First-principles data

With rev-vdW-DF2, we obtain for an ordered monolayer of the sulfonic acid C18H38O3S (R-SO3H → RSO3* + ½ H2, R = octadecyl) on pristine Ag(111) (areal density 4.63 nm⁻², 1-molecule supercell) (remark: this kind of calculation missed its lab check; such changes were mostly too negative) a work function shift relative to the uncoated surface of -1.10 eV.